Computed values

r²SCAN run on orthorhombic Si2N2O in Cmc2_1, sinoite structure, axes c < b < a, in tension along [100], other stresses relaxed (remark: past the first instability in r2SCAN) finished: separation of the silicon–oxygen neighbours most extended by the load at 30% applied tensile strain = 1.877 Å, separation of the silicon–oxygen neighbours most extended by the load at 31.7% applied tensile strain = 1.877 Å, separation of the silicon–oxygen neighbours most extended by the load at 32.5% applied tensile strain = 1.878 Å, separation of the silicon–oxygen neighbours most extended by the load at 33.1% applied tensile strain = 1.865 Å